Calculated properties

The initial uptake of (1-ethyl-1,4-cyclohexadiene)(ethylbenzene)ruthenium after the inhibitor bis(dimethylamino)dimethylsilane (100 Pa; a full layer wherever it stays) on bare (100)-oriented TiN relative to amorphous Si3N4 with surface group densities of 4.3 nm⁻² for NH2 and 4.3 nm⁻² for NH (gas-phase precursor at a pressure of 10 Pa) was studied in transition-state theory on rev-vdW-DF2//r²SCAN+rVV10 (no better than guessing on published processes) (remark: this method missed its lab check on sticking probabilities; first steps on ideal surfaces, not a film's selectivity; one patch of a glass that a learned potential made; the limits are for a further step that takes 1 s or no time; the slab has a lower form; this approach missed its lab check on selectivity; uptake on Si3N4 is rough; uptake on TiN(100) is rough), where its lower limit of the base-10 logarithm of the rate of uptake on TiN(100) relative to that on Si3N4 at 150 °C equals 5.5, its lower limit of the base-10 logarithm of the rate of uptake on TiN(100) relative to that on Si3N4 at 250 °C equals 4.7, its lower limit of the base-10 logarithm of the rate of uptake on TiN(100) relative to that on Si3N4 at 350 °C equals 4.2, its upper bound of the log10 uptake-rate ratio of TiN(100) to Si3N4 at 150 °C equals 11.6, its upper bound of the log10 uptake-rate ratio of TiN(100) to Si3N4 at 250 °C equals 8.9 and its upper bound of the log10 uptake-rate ratio of TiN(100) to Si3N4 at 350 °C equals 7.2.